Simulation summary

| Formula | Case | Method | Remark | ε(+4/+3) − E$_{VBM}$, a-InGaZnO$_4$ [eV] |
|---|---|---|---|---|
| V_O with added N near the a-SiO$_2$/a-InGaZnO$_4$ interface (model 2) | 0.5 Å into the amorphous InGaZnO4 from interface 2 | HSE06 | one site in one model; a metastable level; the glass itself may hold the carrier; includes a wider rearrangement of the stack; this method missed its lab check | 1.74 |